With MACE-MPA-0 (machine-learned potential), we obtain for Ti5Al2C3 MAX phase ((0001) biaxial strain, ε_∥ = +3%, ε_⊥ = 0) an energy difference ΔE with respect to the unstrained lattice of 27.61 meV per atom and an average of the two in-plane principal stresses (tension taken as positive) of 10.44 GPa.